First-principles data

Task: estimate the DFT (r2SCAN) result for Co5Pt4 in Fm-3m.
Answer: site magnetic moment (max.) 2.11 Bohr magnetons, μ$_{0M}$ 1.08 T, magnitude of the spin polarization at the Fermi level 58 % and energy by which FM order is favored over the best competing order 54 meV per magnetic atom

Q: What does DFT (r2SCAN) give for Ni$_2$RhIr$_2$ in Immm, No. 71 (remark: the magnetic order is undecided)?
A: The site magnetic moment (max.) is 0.56 Bohr magnetons, the μ$_{0M}$ is 0.27 T, the magnitude of the spin polarization at the Fermi level is 17 % and the energy by which FM order is favored over the best competing order is 0.0 meV per magnetic atom.

Task: estimate the DFT (r2SCAN) result for NbP4O12 in Pbcn (remark: the magnetic order is undecided).
Answer: site magnetic moment (max.) 0.50 Bohr magnetons, μ$_{0M}$ 0.05 T and energy by which FM order is favored over the best competing order 0.0 meV per magnetic atom

Q: What does r2SCAN+U give for HgNiMn$_2$O$_6$ in C2/m, No. 12 (remark: the magnetic order is undecided)?
A: The site magnetic moment (max.) is 2.63 Bohr magnetons, the μ$_{0M}$ is 0.36 T and the energy by which FM order is favored over the best competing order is -21 meV per magnetic atom.